DFT results

compound; symmetry; system; functional; remark; log10 of the equilibrium pairing constant (the pairs' concentration over the product of the lone atoms', all per host atom, in dilute solution at 100 °C); log10 of the equilibrium pairing constant (the pairs' concentration over the product of the lone atoms', all per host atom, in dilute solution at 400 °C)
cubic Cu; Fm3̄m, #225; substitutional Ta-S pair (both on Cu sites), supercell, N_sites = 108; DFT-r2SCAN; "not checked against measurements; the interaction reaches far, so further shells and periodic images may matter; only an order of magnitude, with no vibrational entropy"; 4.9; 3.3
hexagonal Ru; P6₃/mmc, #194; Si_Ru-H_i pair, supercell, N_sites = 96; DFT-r2SCAN; "not checked against measurements; only an order of magnitude, with no vibrational entropy"; 1.6; 1.4
NiSi; Pnma; O-O pair (O off-centre on a vacant Ni site), MnP type structure, 96-site supercell; RPBE on rescaled r²SCAN geometries; "not checked against measurements; may include binding to the vacancy beside O; the two sharing one site, which wasn't tried, may be lower; only an order of magnitude, with no vibrational entropy"; 20.2; 11.4
Ir; Fm-3m; H-N pair (interstitial H and interstitial N), 108-site supercell; DFT-r2SCAN; "not checked against measurements; only an order of magnitude, with no vibrational entropy"; 1.8; 1.5